First-principles data

Within r²SCAN+rVV10, AgPb3 (P4/mmm) is found to have a density of 11.34 g/cm³, an energy above competing phases of 47 meV/atom, a cohesive energy of 3.07 eV/atom and a states at Fermi level of 0.38 per eV per atom.

Within PBEsol, YbHg2 (P6/mmm) is found to have a bulk modulus of 57 GPa.

Within HSE06, CdSnIrO6 (P312) is found to have a theoretical band gap of 1.59 eV.

Within r²SCAN+rVV10, ordered CaSn0.5Si0.5O2I0.5Br0.5 (P-1) is found to have a volume of 19.5 Å³ per atom.

Cs4MgCd2BeAu4Te8 (C222) was studied in r²SCANh, where its magnetic moment equals 0.00 μB per atom.

Within r2SCAN, Ta2ZnC (P63/mmc) is found to have a formation energy of -0.45 eV per atom.

paraelectric SrBi2Ta2O9 (I4/mmm) was studied in r2SCAN, where its density equals 8.93 g/cm³, its energy above competing phases equals 21 meV/atom and its cohesive energy equals 6.00 eV/atom. In experiments on SrBi2Ta2O9 (orthorhombic layered perovskite, Cmc21), the density is 8.785 g/cm³ (theoretical density from lattice constants).

Within r²SCAN, for the best-conducting or the mean polarisation, Ca2YC6 (Immm) is found to have a photon energy at which transitions between bands give an ε2 of 1 for the best-conducting or the mean polarisation of 3.30 eV and an energy of the lowest plasmon for the best-conducting or the mean polarisation of 2.07 eV.